Relaxed structures from a DFT study of an O dangling bond (backed by one Si) near the interface of SiO2 on Si0.75Ge0.25(110) strained to Si

They can include metastable forms and reference structures, such as a clean host or a free molecule. Learned potentials proposed many of the starting structures, and made any amorphous part.

A reaction's end (Ge24H8O73Si128), relaxed in HSE06:
233
Lattice="10.8886 0 0 0 11.5491 0 -0.1192 0.8476 31.2664" pbc="T T T"
Si 1.505 0.328 0.647
Si 1.51 4.095 0.564
Si 7.969 6.086 0.644
Si 7.939 2.171 0.658
Si 2.861 6.042 0.687
Si 1.469 7.907 0.666
Si 2.733 9.887 0.729
Si 2.907 2.21 0.798
Si 8.067 9.946 0.814
Si 6.631 0.229 0.871
Si 6.689 4.143 0.855
Si 6.712 8.041 0.854
Si 0.005 0.309 2.519
Si 9.5 2.208 2.473
Si 0.019 4.127 2.468
Si 9.497 6.029 2.474
Ge 0.016 7.957 2.58
Si 9.541 9.932 2.623
Si 4.027 6.053 2.72
Si 3.993 9.912 2.713
Si 5.35 0.254 2.799
Si 4.055 2.187 2.805
Ge 5.408 4.132 2.827
Ge 5.395 7.999 2.806
Si 8.162 2.199 4.473
Si 1.286 4.168 4.495
Si 8.205 6.049 4.5
Si 1.237 0.275 4.551
Si 6.789 0.295 4.626
Si 2.669 6.053 4.609
Si 1.301 7.948 4.618
Ge 2.645 9.907 4.649
Ge 8.188 9.909 4.606
Ge 2.612 2.205 4.654
Si 6.864 4.136 4.671
Si 6.829 7.949 4.68
Si 10.852 0.247 6.514
Ge 9.469 2.173 6.484
Ge -0.019 4.156 6.498
Si 4.085 6.047 6.504
Si 9.5 6.095 6.467
Si 5.462 0.261 6.565
Ge 4.08 2.213 6.595
Si 5.473 4.15 6.56
Si -0.024 7.985 6.553
Si 5.436 7.976 6.574
Si 4.087 9.903 6.569
Si 9.515 9.893 6.583
Ge 8.125 6.067 8.421
Ge 1.349 0.27 8.471
Si 6.795 0.269 8.49
Si 2.704 2.226 8.533
Si 8.126 2.193 8.468
Si 1.338 4.111 8.48
Si 6.777 4.105 8.493
Ge 2.72 6.055 8.471
Si 1.341 8.002 8.475
Si 6.75 8.012 8.526
Si 2.743 9.877 8.503
Si 8.148 9.902 8.496
Si 9.492 2.191 10.389
Si -0.009 4.088 10.405
Si 4.081 6.091 10.426
Ge 9.549 6.067 10.394
Si 0.022 8.026 10.426
Si 9.516 9.904 10.408
Si -0.033 11.823 10.434
Ge 5.407 11.818 10.442
Si 4.013 2.205 10.464
Ge 5.418 4.128 10.456
Si 5.433 7.991 10.478
Si 4.039 9.864 10.468
Si 8.136 2.196 12.313
Si 1.323 4.104 12.343
Ge 2.679 6.07 12.346
Si 2.679 2.19 12.388
Si 6.787 4.096 12.406
Ge 8.139 6.057 12.379
Si 1.311 8.027 12.398
Si 6.747 7.997 12.433
Si 2.712 9.903 12.413
Ge 8.166 9.903 12.381
Si 1.349 11.807 12.351
Si 6.78 11.839 12.396
Ge 9.528 2.22 14.241
Si 4.059 2.174 14.291
Si 5.427 4.073 14.318
Si 0.015 4.157 14.286
Ge 4.106 6.071 14.324
Si 9.538 6.069 14.299
Si -0.022 7.985 14.343
Ge 0.022 11.782 14.339
Si 5.421 11.83 14.312
Si 5.432 8.04 14.393
Si 4.036 9.924 14.381
Si 9.489 9.866 14.368
Si 1.466 4.101 16.137
Si 2.786 2.17 16.248
Si 6.749 4.091 16.243
Ge 8.082 6.059 16.186
Si 8.079 9.914 16.25
Si 6.758 11.83 16.241
Ge 8.207 2.194 16.257
Si 2.733 6.038 16.256
Ge 1.311 7.977 16.35
Si 1.361 11.853 16.325
Si 6.695 8.025 16.389
Si 2.715 9.928 16.366
Si 9.526 5.939 18.04
Si 0.2 4.195 18.053
Si 4.126 2.184 18.193
Si 9.676 2.331 18.163
Si 5.459 4.106 18.209
Si 4.048 5.983 18.188
Si 10.655 7.985 18.223
Si 9.41 9.983 18.156
Si -0.026 11.819 18.248
Si 5.458 11.798 18.198
Si 5.282 7.95 18.366
Si 4.001 9.983 18.37
O 8.614 5.501 19.345
H 3.206 2.179 19.368
O 8.649 2.756 19.379
O 1.064 4.323 19.465
O 8.533 10.122 19.548
O 6.436 11.73 19.521
O 6.403 4.102 19.565
O 3.132 5.953 19.55
O 0.859 11.599 19.618
O 3.131 10.299 19.746
O 6.073 7.683 19.806
Si 7.976 4.128 19.92
Si 1.922 5.331 20.405
Si 0.282 7.932 20.494
Si 7.428 10.868 20.452
Si 1.775 10.662 20.57
O 1.018 6.552 20.938
O 1.087 9.258 20.965
H 9.857 7.961 21.161
Si 6.101 8.205 21.331
O 6.657 9.721 21.291
O 8.269 4.132 21.482
O 8.082 11.901 21.506
O 2.491 4.532 21.675
O 4.627 8.252 22.013
O 1.952 11.462 21.953
O 6.973 7.229 22.305
O 3.067 2.117 22.562
O 4.942 3.974 22.566
Si 3.346 3.697 22.731
Si 8.713 4.602 22.938
Si 7.699 0.837 22.998
O 6.607 2.016 22.997
O 9.166 6.163 23.008
Si 2.075 0.989 23.152
H 0.942 7.913 23.332
O 9.952 3.72 23.452
Si 8.09 7.279 23.495
O 0.698 1.69 23.637
Si 6.076 3.413 23.589
H 0.482 7.38 23.569
Si 4.445 8.365 23.619
O 8.414 8.869 23.664
O 9.028 1.277 23.774
O 7.353 4.382 23.807
O 7.016 11.167 23.772
O 3.212 9.318 23.991
Si 10.202 2.294 24.179
O 4.098 6.896 24.22
O 2.938 4.058 24.264
O 5.825 8.933 24.261
Si 7.232 9.723 24.413
O 2.705 11.814 24.461
H 0.418 9.261 24.727
O 0.811 10.119 24.886
O 5.339 3.265 25.032
Si 2.41 10.31 24.99
O 7.837 6.854 25.057
Si 3.901 3.807 25.551
O 10.114 2.543 25.785
Si 3.613 6.709 25.758
O 2.013 6.945 25.893
O 7.605 9.951 25.966
O 10.296 7.146 26.151
O 9.061 4.885 26.343
O 4.029 5.243 26.294
Si 8.813 6.48 26.298
H 6.656 0.723 26.48
O 3.264 2.706 26.525
O 2.91 10.06 26.514
O 4.374 7.855 26.589
Si 9.468 3.448 26.961
Si 0.809 7.05 26.96
Si 6.785 10.91 26.997
O 5.343 10.263 27.223
Si 4.093 9.282 27.296
O 8.135 7.044 27.647
O 8.145 2.809 27.652
O 1.398 1.326 27.82
O 1.013 8.34 27.893
Si 2.666 2.309 27.957
O 0.875 5.802 27.953
O 10.497 3.606 28.201
O 7.512 10.923 28.436
O 9.895 12.054 28.581
O 2.187 3.659 28.716
O 9.699 9.458 28.737
Si 0.8 4.477 28.842
O 3.764 1.524 28.85
O 7.4 4.964 28.948
O 3.865 8.885 28.852
Si 7.473 3.369 29.017
Si 7.431 6.56 29.01
Si 0.566 12.142 28.989
O 5.951 2.862 29.11
O 5.923 7.145 29.099
Si 0.372 9.208 29.075
Si 8.951 10.844 29.108
O 1.133 10.634 29.153
Si 4.812 2.091 29.938
Si 4.769 7.991 29.861
O 8.323 2.93 30.336
O 8.317 6.995 30.308
O 0.689 1.343 30.418
O 0.555 4.844 30.397
O 0.497 8.532 30.533
O 3.783 6.989 30.666
O 8.848 10.928 30.711
O 5.517 0.93 30.809
O 3.998 3.069 30.934
O 5.517 9 30.874
H 3.565 10.754 30.863
H 5.593 5.032 31.007

A reaction's end (Ge24H8O73Si128), relaxed in HSE06:
233
Lattice="10.8886 0 0 0 11.5491 0 -0.1192 0.8476 31.2664" pbc="T T T"
Si 1.506 0.329 0.647
Si 1.511 4.096 0.564
Si 7.969 6.087 0.644
Si 7.939 2.172 0.658
Si 2.862 6.043 0.688
Si 1.47 7.909 0.666
Si 2.734 9.888 0.73
Si 2.908 2.211 0.798
Si 8.068 9.948 0.814
Si 6.631 0.23 0.871
Si 6.689 4.144 0.856
Si 6.713 8.042 0.854
Si 0.006 0.31 2.519
Si 9.5 2.21 2.474
Si 0.02 4.128 2.468
Si 9.497 6.03 2.475
Ge 0.017 7.958 2.58
Si 9.542 9.933 2.623
Si 4.028 6.054 2.721
Si 3.994 9.913 2.713
Si 5.351 0.255 2.8
Si 4.056 2.189 2.806
Ge 5.408 4.133 2.828
Ge 5.396 8.001 2.806
Si 8.163 2.2 4.474
Si 1.287 4.169 4.496
Si 8.206 6.05 4.5
Si 1.238 0.276 4.551
Si 6.79 0.296 4.627
Si 2.67 6.054 4.609
Si 1.301 7.949 4.618
Ge 2.646 9.909 4.65
Ge 8.189 9.91 4.606
Ge 2.612 2.206 4.655
Si 6.865 4.137 4.672
Si 6.83 7.95 4.68
Si 10.852 0.248 6.514
Ge 9.469 2.174 6.485
Ge -0.018 4.157 6.499
Si 4.086 6.048 6.505
Si 9.501 6.096 6.468
Si 5.462 0.262 6.566
Ge 4.081 2.214 6.596
Si 5.474 4.151 6.56
Si -0.023 7.986 6.554
Si 5.437 7.977 6.575
Si 4.088 9.904 6.57
Si 9.515 9.894 6.583
Ge 8.125 6.069 8.422
Ge 1.35 0.271 8.472
Si 6.795 0.27 8.491
Si 2.705 2.227 8.534
Si 8.127 2.194 8.469
Si 1.339 4.112 8.481
Si 6.778 4.106 8.494
Ge 2.721 6.056 8.472
Si 1.342 8.003 8.475
Si 6.751 8.013 8.526
Si 2.743 9.878 8.503
Si 8.148 9.903 8.497
Si 9.492 2.191 10.389
Si -0.009 4.089 10.406
Si 4.082 6.093 10.427
Ge 9.549 6.068 10.395
Si 0.022 8.027 10.427
Si 9.517 9.905 10.409
Si -0.032 11.824 10.435
Ge 5.408 11.819 10.443
Si 4.013 2.206 10.465
Ge 5.419 4.129 10.457
Si 5.434 7.992 10.479
Si 4.039 9.865 10.469
Si 8.137 2.197 12.314
Si 1.323 4.105 12.344
Ge 2.679 6.071 12.347
Si 2.68 2.191 12.389
Si 6.788 4.097 12.407
Ge 8.139 6.058 12.38
Si 1.312 8.028 12.399
Si 6.748 7.998 12.434
Si 2.713 9.904 12.414
Ge 8.166 9.904 12.381
Si 1.35 11.807 12.351
Si 6.781 11.84 12.397
Ge 9.529 2.22 14.241
Si 4.06 2.174 14.292
Si 5.428 4.074 14.319
Si 0.015 4.158 14.287
Ge 4.107 6.072 14.324
Si 9.538 6.069 14.3
Si -0.022 7.986 14.343
Ge 0.023 11.783 14.34
Si 5.422 11.831 14.313
Si 5.433 8.041 14.393
Si 4.037 9.925 14.382
Si 9.49 9.867 14.369
Si 1.467 4.102 16.138
Si 2.787 2.171 16.249
Si 6.75 4.092 16.245
Ge 8.083 6.06 16.187
Si 6.758 11.831 16.242
Ge 8.208 2.195 16.258
Si 2.734 6.039 16.257
Si 8.08 9.915 16.25
Si 1.362 11.854 16.326
Ge 1.312 7.978 16.35
Si 6.695 8.025 16.39
Si 2.716 9.929 16.367
Si 9.527 5.94 18.04
Si 0.201 4.196 18.054
Si 4.127 2.184 18.194
Si 9.677 2.332 18.164
Si 5.46 4.107 18.21
Si 4.049 5.984 18.189
Si 10.656 7.986 18.224
Si 9.411 9.984 18.157
Si -0.025 11.82 18.249
Si 5.458 11.799 18.199
Si 5.283 7.95 18.367
Si 4.002 9.983 18.372
O 8.615 5.503 19.345
H 3.207 2.18 19.369
O 8.651 2.756 19.38
O 1.065 4.324 19.466
O 8.534 10.122 19.549
O 6.436 11.731 19.522
O 6.404 4.103 19.566
O 3.133 5.954 19.551
O 0.859 11.599 19.619
O 3.131 10.299 19.747
O 6.075 7.683 19.806
Si 7.978 4.129 19.921
Si 1.923 5.332 20.405
Si 0.283 7.933 20.494
Si 7.429 10.868 20.453
Si 1.775 10.663 20.571
O 1.019 6.553 20.94
O 1.087 9.259 20.968
H 9.858 7.96 21.16
Si 6.103 8.205 21.331
O 6.658 9.722 21.292
O 8.272 4.133 21.482
O 8.083 11.901 21.506
O 2.492 4.533 21.676
O 4.628 8.252 22.013
O 1.952 11.463 21.955
O 6.974 7.229 22.306
O 3.068 2.118 22.563
O 4.943 3.975 22.566
Si 3.347 3.698 22.732
Si 8.715 4.603 22.939
Si 7.701 0.838 22.999
O 6.609 2.017 22.997
O 9.168 6.164 23.01
Si 2.076 0.99 23.153
H 0.97 7.884 23.34
O 9.954 3.722 23.454
Si 8.09 7.279 23.496
O 0.699 1.69 23.639
Si 6.077 3.414 23.59
H 0.464 7.393 23.575
Si 4.447 8.365 23.619
O 8.415 8.87 23.665
O 9.029 1.279 23.774
O 7.355 4.383 23.807
O 7.018 11.168 23.773
O 3.213 9.318 23.99
Si 10.204 2.295 24.18
O 4.099 6.897 24.221
O 2.939 4.059 24.265
O 5.826 8.935 24.261
Si 7.233 9.724 24.414
O 2.706 11.815 24.462
H 0.428 9.26 24.685
O 0.813 10.113 24.887
O 5.34 3.266 25.032
Si 2.412 10.31 24.989
O 7.837 6.854 25.058
Si 3.903 3.808 25.552
O 10.114 2.543 25.786
Si 3.614 6.71 25.759
O 2.014 6.945 25.893
O 7.606 9.952 25.967
O 10.296 7.144 26.15
O 9.06 4.885 26.344
O 4.031 5.244 26.294
Si 8.813 6.48 26.299
H 6.657 0.724 26.48
O 3.265 2.707 26.526
O 2.912 10.062 26.514
O 4.374 7.857 26.589
Si 9.468 3.448 26.962
Si 0.809 7.052 26.959
Si 6.786 10.911 26.998
O 5.345 10.264 27.224
Si 4.093 9.283 27.296
O 8.135 7.045 27.648
O 8.145 2.809 27.653
O 1.399 1.328 27.82
O 1.013 8.342 27.893
Si 2.667 2.31 27.958
O 0.876 5.804 27.954
O 10.497 3.608 28.202
O 7.513 10.925 28.437
O 9.896 12.055 28.582
O 2.188 3.66 28.716
O 9.7 9.459 28.738
Si 0.801 4.479 28.842
O 3.765 1.525 28.851
O 7.4 4.965 28.949
O 3.865 8.886 28.852
Si 7.474 3.369 29.017
Si 7.432 6.561 29.011
Si 0.567 12.143 28.989
O 5.951 2.863 29.11
O 5.924 7.146 29.099
Si 0.373 9.209 29.075
Si 8.952 10.845 29.109
O 1.134 10.636 29.153
Si 4.813 2.092 29.939
Si 4.77 7.992 29.861
O 8.324 2.931 30.337
O 8.318 6.996 30.308
O 0.69 1.344 30.418
O 0.556 4.846 30.397
O 0.499 8.533 30.533
O 3.784 6.991 30.667
O 8.848 10.93 30.712
O 5.518 0.931 30.809
O 3.998 3.07 30.935
O 5.518 9.001 30.874
H 3.566 10.755 30.863
H 5.593 5.034 31.008
